First-principles data

With rev-vdW-DF2, we obtain for tmeda adsorbed on Co(0001) (tmeda: tetramethylethylenediamine) a shortest bond from adsorbate N to surface Co of 2.28 Å, a longest C-N bond length within the adsorbate of 1.49 Å and a C-C bond length within the adsorbate of 1.53 Å.